Computed values

According to HSE06, W on Hf's site next to a vacancy of Hf in monoclinic HfO2 in P21/c (charge -1, spin 1/2, about C1 symmetry, nucleus: Hf with 7 O at 2.04 to 2.24 Å, 2.22 Å from the atom with the most spin) (remark: this charge is never the stable one) has a local spin population from Voronoi analysis of -0.009 electrons, a p-projected spin magnetization within the atom's PAW sphere of -0.001 electrons and a Nd↑ − Nd↓ in the atom's PAW sphere of -0.009 electrons.

At the HSE06 level, the W–Mg complex (WHf–MgHf) in ordered Hf0.5Zr0.5O2 in Pc (polar orthorhombic phase, Hf and Zr in alternate (001) planes, charge +1, spin 1/2, about C1 symmetry, nucleus: Hf with 7 O at 2.02 to 2.28 Å, 2.28 Å from the atom with the most spin) shows a local spin population from Voronoi analysis of -0.011 electrons, a p-projected spin magnetization within the atom's PAW sphere of -0.001 electrons and a Nd↑ − Nd↓ in the atom's PAW sphere of -0.010 electrons.

At the r²SCAN on HSE06 geometries level, the Se–O complex (SeAs–OAs) in GaAs (charge +1, spin 1/2, about Cs symmetry, nucleus: Ga with 2 As at 2.46 Å and 1 Se at 2.58 Å, with the most spin) (remark: this charge is never the stable one) shows a local spin population from Voronoi analysis of 0.404 electrons.

According to DD-PBE0 on HSE06 geometries, the C–C complex (CN–CN) in AlN (charge +3, spin 1/2, about Cs symmetry, nucleus: Al with 3 N at 1.81 to 2.19 Å, 2 C at 1.93 to 2.24 Å and 2 Al at 2.61 Å, 2.24 Å from the atom with the most spin) has a local spin population from Voronoi analysis of 0.104 electrons.

According to PBEsol on HSE06 geometries, substitutional Sc on the Si site (ScSi) in zinc-blende SiC (3C polytype, charge 0, spin 1/2, about C3v symmetry, nucleus: Si with 4 C at 1.87 to 1.88 Å, 1.87 Å from the atom with the most spin, mean of 3 alike) has a local spin population from Voronoi analysis of 0.007 electrons.

According to DD-PBE0 on HSE06 geometries, the F–Zr complex (F_i–Zr_Si) in alpha-quartz SiO2 (charge 0, spin 1/2, about C1 symmetry, nucleus: Si with 4 O at 1.60 to 1.62 Å, 4.58 Å from the atom with the most spin) has a local spin population from Voronoi analysis of 0.000 electrons.

According to PBEsol on HSE06 geometries, Ga on Ge's site next to N on Ge's site in diamond-cubic Ge in Fd-3m (at the measured lattice, charge -1, spin 1/2, about C3v symmetry, nucleus: Ge with 4 Ge at 2.44 to 2.50 Å, 2.5 Å from the atom with the most spin, mean of 6 alike) (remark: the cell is far too small for this state; sensitive to the k-mesh) has a local spin population from Voronoi analysis of 0.017 electrons.

According to r²SCAN on HSE06 geometries, the N–C complex (NO–CO) in monoclinic ZrO2 (charge 0, spin 1/2, on the O site with 4 Zr at a mean 2.21 Å and the O site with 3 Zr at a mean 2.09 Å, about C1 symmetry, nucleus: Zr with 5 O at 2.05 to 2.20 Å, 1 N at 2.11 Å and 1 C at 2.17 Å, 2.11 Å from the atom with the most spin) (remark: this charge is never the stable one) has a local spin population from Voronoi analysis of -0.001 electrons.

According to PBEsol on HSE06 geometries, the H–Y complex (H_i–Y_Hf) in zircon-type HfSiO4 (charge -1, spin 1/2, about C1 symmetry, nucleus: Si with 4 O at 1.62 to 1.65 Å, 1.87 Å from the atom with the most spin) (remark: this charge is never the stable one) has a local spin population from Voronoi analysis of 0.006 electrons.

According to DD-PBE0 on HSE06 geometries, substitutional Ag on the Si site (AgSi) in zinc-blende Si0.5Ge0.5 (an ordered alloy, charge -2, spin 1/2, about C1 symmetry, nucleus: Si with 4 Ge at 2.40 Å, 6.04 Å from the atom with the most spin) has a local spin population from Voronoi analysis of 0.018 electrons.

According to PBEsol on HSE06 geometries, the Bi–Au complex (BiSi–AuSi) in Si (charge -1, spin 1/2, about C1 symmetry, nucleus: Si with 4 Si at 2.32 to 2.36 Å, 6.08 Å from the atom with the most spin) has a local spin population from Voronoi analysis of 0.019 electrons.

According to r²SCAN on HSE06 geometries, the vacancy–Ag complex (VZn–AgZn) in ZnO (charge 0, spin 1/2, about Cs symmetry, nucleus: O with 4 Zn at 1.98 Å, 2.98 Å from the atom with the most spin) has a local spin population from Voronoi analysis of 0.044 electrons.

At the PBEsol on HSE06 geometries level, the vacancy–Cd complex (VP–CdGa) in GaP (charge +1, spin 1/2, about Cs symmetry, nucleus: Ga with 4 P at 2.36 to 2.39 Å, 3.7 Å from the atom with the most spin, mean of 2 alike) (remark: this charge is never the stable one) shows a local spin population from Voronoi analysis of 0.007 electrons.

According to PBEsol on HSE06 geometries, the vacancy–Mn complex (VN–MnGa) in GaN (charge +3, spin 2, about Cs symmetry, nucleus: Ga with 4 N at 1.92 to 1.99 Å, 3.13 Å from the atom with the most spin, mean of 2 alike) has a local spin population from Voronoi analysis of 0.004 electrons.

According to HSE06, Fe on Ga's site next to Zr on Ga's site in beta-Ga2O3 in C2/m (charge +1, spin 5/2, on the Ga site with 6 O at a mean 2.00 Å and the Ga site with 6 O at a mean 2.00 Å, about C1 symmetry, nucleus: Zr with 6 O at 2.01 to 2.17 Å, part of the defect, 3.13 Å from the atom with the most spin) has a local spin population from Voronoi analysis of 0.001 electrons and a PAW-sphere s spin population of the atom of 0.001 electrons.